YAl2Sr (Fm-3m, cubic) by HSE06 hybrid DFT -> c44 54.26 GPa, Poisson's ratio (Voigt–Reuss–Hill average) 0.221, longitudinal sound velocity vl (polycrystalline) 4.901 km/s, aggregate shear-wave velocity VS 2.932 km/s, Debye characteristic temperature from elastic data 324.0 K
TiCo5 (Amm2, orthorhombic) by EAM (force field) -> highest Γ-point phonon frequency of the simulation cell 345.7 cm-1
A15 IrMo3 by r2SCAN meta-GGA -> minimum optical phonon frequency ω_min at the Γ point (imaginary modes negative) 86.17 cm-1
MgNaRbO2 (C2/c, monoclinic), at 15 GPa by r2SCAN meta-GGA -> longest Mg–neighbour distance in the first coordination sphere 1.937 angstrom, volumetric change -16.04 %
Al3In2P5 (I-4m2, tetragonal), at 2 GPa by DFT-LDA -> V/N 21.3 Å³/atom
AlGaNP (P3m1, trigonal) by MACE-MPA-0+D3(BJ) (machine-learned potential) (remark: without LO-TO splitting) -> highest Γ-point phonon frequency 602 cm-1
CuSn2 (Pnnm) by AM05 -> enthalpy of formation 0.05 eV per atom
AlGa4ScAs6 (P3m1, trigonal) by r2SCAN meta-GGA (remark: doubtful) -> average ε∞ 10.59, static refractive index n(0) averaged over directions 3.255
Sn2PtS3Se3 (P3m1), +2.4% uniaxial strain along [0001] by PET-OMat-S+D3(BJ) (machine-learned potential) -> minimum optical phonon frequency ω_min at the Γ point (imaginary modes negative) 19.54 cm-1
Cu4BaAs2 (Cmmm, orthorhombic), at 5 GPa by PET-OMAD-S (machine-learned potential) (remark: without LO-TO splitting) -> highest Γ-point phonon frequency 274 cm-1
AlW2 (I4/mmm, tetragonal), on the lattice of V2Al by rev-vdW-DF2 (remark: without LO-TO splitting) -> highest Γ-point phonon frequency 380 cm-1
V3P (Pm-3n, cubic) by HISS -> longitudinal sound velocity vl (polycrystalline) 8.364 km/s, aggregate shear-wave velocity VS 4.787 km/s, Debye characteristic temperature from elastic data 694.5 K
Co6TiZr2Sc3 (Cmmm, orthorhombic), +1.2% biaxial strain in the (001) plane by r2SCAN meta-GGA (remark: doubtful; without LO-TO splitting) -> highest Γ-point phonon frequency 289 cm-1
Re3Si4 (I4/mmm, tetragonal), at 8 GPa by r2SCAN meta-GGA -> minimum optical phonon frequency ω_min at the Γ point (imaginary modes negative) 74.11 cm-1
CdAuNiSr (R3m, rhombohedral) by HSE06 hybrid DFT -> incompressibility 48 GPa
ZrMoSe4 (Pmmn) by HSE06 hybrid DFT (remark: doubtful: it includes the strain energy of another functional's geometry) -> enthalpy of formation -0.93 eV per atom
AgCuB2S4 (I-4, tetragonal), +2.4% biaxial strain in the (100) plane, other dimensions held by r2SCAN meta-GGA -> total energy per atom referenced to zero strain 12.34 meV/atom, mean in-plane stress σ∥ (positive = tensile) 5.170 GPa
1T-HfSe2 (P-3m1, trigonal), +1.5% shear strain between [1-100] and [0001] by MACE-MPA-0+D3(BJ) (machine-learned potential) (remark: without LO-TO splitting) -> highest Γ-point phonon frequency 212 cm-1
SnPb4Te5 (Immm, orthorhombic) by PET-OMat-S (machine-learned potential) -> enthalpy of formation -0.39 eV per atom
double perovskite ScBa2SbO6 by DFT (PBEsol) -> Poisson's ratio (Voigt–Reuss–Hill average) 0.237, longitudinal sound velocity vl (polycrystalline) 6.600 km/s, aggregate shear-wave velocity VS 3.876 km/s, Debye characteristic temperature from elastic data 534.0 K
Al3In2As2Sb3 (Imm2, orthorhombic), on the lattice of In2Ga3As2Sb3 by HSE06 hybrid DFT -> calculated minimum direct band gap 1.231 eV
CdZn5Te5Se (Cm, monoclinic) by PET-MAD-S 1.6 (machine-learned potential) -> arithmetic mean of the Voigt and Reuss shear moduli 21.91 GPa, Hill-averaged Young's modulus 56.79 GPa, highest Γ-point phonon frequency of the simulation cell 194.1 cm-1, energy relative to the composition-weighted average of Cd6Te5Se and Zn6Te5Se in their Cm forms 11.76 meV/atom, Poisson's ratio (Voigt–Reuss–Hill average) 0.296, longitudinal sound velocity vl (polycrystalline) 3.674 km/s
Zr2SiAsTe2 (P-4m2), +1.5% biaxial strain in the (001) plane by r2SCAN+D3(BJ) -> D(E) averaged from about 0.2 eV below to about 0.2 eV above EF 0.223 states/eV per atom, total energy per atom referenced to zero strain 5.665 meV/atom, mean in-plane stress σ∥ (positive = tensile) 2.571 GPa
CoCu8 (I4/mmm, tetragonal) by optPBE-vdW -> enthalpy of formation 0.08 eV per atom